- ZrF$_4$ in the amorphous phase, reaction Zr* + 4 F* + TMEDA(g) → Zr vacancy + ZrF4(TMEDA)(g) (TMEDA = tetramethylethylenediamine) at a top Zr atom (originally bonded to 6 F), periodic surface cell, 1.39 nm² in area: r2SCAN+rVV10 (remark: not checked against measurements; one site of one small amorphous model) overall reaction energy per removed atom 0.93 eV
- rutile GeO2 (space group P42/mnm), Ga on Ge's site next to a vacancy of O, charge 0, spin 1/2, about Cs symmetry, nucleus: O with 3 Ge at 1.86 to 1.91 Å, 1.91 Å from the atom with the most spin: DFT-HSE06 (remark: this charge is never the stable one) oxygen-17 hyperfine interaction tensor eigenvalue closest to zero -44.8 MHz, intermediate-magnitude principal value of the ¹⁷O hyperfine tensor -44.9 MHz, ¹⁷O principal hyperfine coupling constant (largest in magnitude) -68.5 MHz, core contribution to the ¹⁷O Fermi contact term 5.54 MHz
- layered hexagonal (held flat) AlN with Zn on 16.7% of the cation sites and Ti on 16.7% of the cation sites, clamped to the wurtzite phase's (0001) plane at 0% biaxial strain, one quasi-random Al32Zn8Ti8N48 cell: DFT-r2SCAN (remark: not checked against measurements) energy relative to the wurtzite film 334.5 meV per formula unit
- in-plane Mg diffusion in the Σ5 (310)/[001] symmetric tilt GB of BCC Mo: RPBE (remark: the same calculation in r2SCAN missed its lab check; may depend on the cell's width) barrier to magnesium migration by an interstitial or interstitialcy mechanism along [001] 0.94 eV, barrier to magnesium migration by an interstitial or interstitialcy mechanism along [1-30] 0.94 eV